formula; system; method; remark; ΔHr(T = 298 K) [kJ mol⁻¹]; reaction Gibbs energy ΔrG at 100 °C and 1 bar [kJ mol⁻¹]; reaction Gibbs energy ΔrG at 200 °C and 1 bar [kJ mol⁻¹]; reaction Gibbs energy ΔrG at 300 °C and 1 bar [kJ mol⁻¹]; reaction Gibbs energy ΔrG at 400 °C and 1 bar [kJ mol⁻¹]
the gas-phase ligand exchange Cu(iPr-amd) + TiCl4 → CuCl + Ti(iPr-amd)Cl3; iPr-amd: N,N'-diisopropylacetamidinate; ωB97M-V//ωB97X-D3(BJ); not checked against measurements; -81.1; -76.6; -75.3; -74.2; -73.0